Simulation summary

We ran r2SCAN on a (10-11) slab of Ag3NSeO3 in R3c, #161 (terminated by half a plane of O, with AgNO beneath, from the bulk band edges) and found that its valence band maximum below the vacuum level is 6.20 eV.
When a Cu_In center in GaInCu2S4 in I-4, #82 is calculated with r²SCAN with HSE06 band edges, the number of singly occupied orbitals in the 0 charge state is 2, the number of singly occupied orbitals in the -1 charge state is 1 and the number of singly occupied orbitals in the -2 charge state is 0.00.
When a H_i center in monocalcium silicate-walstromite (in the growth environment that most promotes this defect) is calculated with r²SCAN with HSE06 band edges, the formation energy ΔEf with the Fermi level at the center of the bandgap is 1.25 eV.
We ran r²SCAN with HSE06 band edges on Cl on O's site in Ba3As2P4O16 in C2/c (site 8f at 0.08 0.07 0.07, in the growth that favours it most) (remark: further charges may be stable) and found that its defect formation energy of the +1 charge state for EF at the valence band edge is -1.09 eV.
We ran r2SCAN on the (0001) surface of BaAgZn in P-6m2 (ending in half a plane of Ba over AgZn) and found that its direction-averaged surface stress (tensile positive) is 0.5 N/m.
We ran r2SCAN on dilute-limit Ga incorporation in IrLaSi in P2_13, #198 (remark: it replaces Si) and found that its solution enthalpy at the solid solubility limit is 0.27 eV and its relaxation volume ΔV_rel is 4.0 Å³ per solute atom.
When a (10-11) slab of Zr5Sb3P in P6_3/mcm, #193 (terminated by half a plane of Zr2P, with ZrSb, ZrSb, ZrSb, Zr2P and Sb beneath) is calculated with r2SCAN, the vertical relaxation of surface zirconium (negative towards the centre of the slab) is -0.38 Å and the vertical relaxation of surface phosphorus (negative towards the centre of the slab) is 0.30 Å.
We ran r²SCAN+rVV10 on the (10-17) surface of Ca4MgSe5 in R-3m (ending in half a plane of Mg over Se) and found that its direction-averaged surface stress (tensile positive) is 0.1 N/m.
We ran r²SCAN+rVV10 on a (110) slab of Al2GeTe in I-42d, #122 (Al-terminated, with GeTe beneath) and found that its depth of empty surface states below the conduction band minimum is 0.44 eV and its direction-averaged surface stress (tensile positive) is 0.7 N/m.
We ran r²SCAN+rVV10 on the (10-11) surface of Th5Bi3 in P63/mcm (ending in half a plane of Th over Bi, Th, ThBi, Th, Bi, 2 Th and Bi) and found that its direction-averaged surface stress (tensile positive) is 1.8 N/m.
When a C_O center in Te4O9 in R-3, #148 (crystallographic site 18f, atomic coordinates (0.03, 0.77, 0.55)) is calculated with HSE06, the (1+/0) donor level above the valence band is 2.61 eV and the (1+/0) donor level below the conduction band is 0.96 eV.
We ran r2SCAN on a V_In-Hf_In pair in c-indium sesquioxide and found that its Eb ((Hf_In-V_In)′′ formed from Hf_In• + V_In′′′, positive means attraction) is 1.52 eV.
We ran r2SCAN on a Ti_Al-Si_Al pair in corundum (aluminium oxide) (remark: some electrons of Si_Al(-3) may be the host's own) and found that its Eb ((Si_Al-Ti_Al)′′′′ formed from Si_Al′′′ + Ti_Al′, positive means attraction) is 0.10 eV.
We ran r²SCAN+rVV10 on the (01-15) surface of SrSn2As2 in R-3m (ending in SnAs over Sr) and found that its vertical relaxation of surface arsenic (negative towards the centre of the slab) is -0.02 Å and its vertical relaxation of surface tin (negative towards the centre of the slab) is -0.34 Å.
We ran r2SCAN on a neutral V_Li center in NbTa3Li4O12 in R3, #146 (Wyckoff 3a, (x, y, z) = (0, 0, 0.25), Li-rich chemical potentials) and found that its formation energy before geometry optimization is 5.90 eV.
When a (21-34) slab of ZrY3O6 in R-3, #148 (Y-terminated, with YO2, Y and Zr2O8 beneath, from the bulk band edges) is calculated with r2SCAN, the EA is 2.84 eV.
When an Ag_i center in silver tetrathioarsenate in Pmn2_1, #31 is calculated with HSE06, the (1+/1−) transition level above the valence band is 1.36 eV and the (1+/1−) transition level below the conduction band is 0.21 eV.
When a V_S center in In2Cu2Te3S in C2, #5 is calculated with DD-RSH-CAM, the (0/1−) acceptor level above the valence band is 1.09 eV and the (0/1−) acceptor level below the conduction band is 0.16 eV.
We ran r²SCAN+rVV10 on a (010) slab of C14H18Cu2N2O14 in P-1, #2 (terminated by H (out of HO), with CH (out of CuCHO), 2 H, C, HO2N, 2 H, ON (out of HO2N), C, half a plane of H and CuCHO beneath and, on the other side, terminated by half a plane of H, with HO (out of HO2N), CuO (out of CuCHO), O, HO, O (out of HO) and 2 C beneath) and found that its average surface energy is 0.30 J/m2 and its mean tensile surface stress τ (in-plane average) is 0.1 N/m.
We ran DD-RSH-CAM on S vacancy in CuBSeS in Cc and found that its (2+/0) transition level above the valence band is 0.73 eV, its (2+/0) transition level below the conduction band is 1.95 eV, its (0/1−) acceptor level above the valence band is 1.36 eV, its (0/1−) acceptor level below the conduction band is 1.32 eV, its (1−/2−) double acceptor level above the valence band is 2.12 eV and its (1−/2−) double acceptor level below the conduction band is 0.56 eV.
When a (001) slab of Au4MgY in C2/m, #12 (terminated by half a plane of Mg, with Au beneath) is calculated with r2SCAN, the work function Φ is 3.53 eV.
When a V_Ga-Zn_Ga pair in gallium monophosphide is calculated with r2SCAN (remark: Zn_Ga–v_Ga can rearrange into a lower defect), the (3−/4−) transition level above the valence band is 1.46 eV.
We ran HSE06 on a (110) slab of Bi2TeO6 in Cmce, #64 (O-terminated, with Bi beneath, from the bulk band edges) and found that its EA is 4.80 eV.
When N on S's site in Li2CdSnS4 in Pmn21 (site 2a at 0 0.68 0.63) is calculated with DD-RSH-CAM, the (3+/2+) triple donor level above the valence band is 0.60 eV, the (3+/2+) triple donor level below the conduction band is 3.30 eV, the (0/1−) acceptor level above the valence band is 2.14 eV and the (0/1−) acceptor level below the conduction band is 1.76 eV.
We ran HSE06 on a S_N-O_N pair in boron nitride in F-43m, #216 and found that its Eb (EF at the VBM, positive means attraction) is -0.77 eV, its Eb (EF at midgap, positive means attraction) is -0.77 eV, its Eb (EF at the CBM, positive means attraction) is 1.40 eV and its Eb (neutral pair from neutral constituents, positive means attraction) is 1.80 eV.
When a Sr_Ag center in CdAg2GeTeSe3 in Cm, #8 (in the growth environment that most promotes this defect) is calculated with r²SCAN+rVV10 with HSE06 band edges, the defect formation energy of the +1 charge state for EF at the valence band edge is 1.03 eV, the defect formation energy of the 0 charge state for EF at the valence band edge is 1.72 eV and the defect formation energy of the -1 charge state for EF at the valence band edge is 3.11 eV.
When TiSb3S8 in R-3m, #166 is calculated with r²SCAN+rVV10, the mean atomic volume is 22.9 Å³/atom.
We ran DD-RSH-CAM on Al on Mg's site in Mg3HgSe4 in P-43m and found that its (1+/0) donor level above the valence band is 3.01 eV and its (1+/0) donor level below the conduction band is 0.03 eV.
When a neutral V_O center in cuprite dicopper oxide (net charge 0) is calculated with CCSD(T) embedded in RPA+ (remark: this method missed its lab check), the E_form vs. ½ O2(g) is 2.40 eV.
When the (010) surface of BaNiSi2 in Pmmn (ending in Si over BaNi) is calculated with r2SCAN, the vertical relaxation of surface silicon (negative towards the centre of the slab) is -0.24 Å.
We ran r2SCAN on an Al_Si-Al_Si pair in zircon (ZrSiO4) and found that its Eb ((Al_Si-Al_Si)× formed from Al_Si× + Al_Si×, positive means attraction) is 0.08 eV and its Eb ((Al_Si-Al_Si)′′ formed from Al_Si′ + Al_Si′, positive means attraction) is -0.23 eV.
When Bi2Ge2Te5 in P-3m1 is calculated with r²SCAN+rVV10, the energy of exfoliation is 19.0 meV/Å², the exfoliation energy is 33 meV atom⁻¹ and the ionization potential of the 2D sheet is 5.23 eV.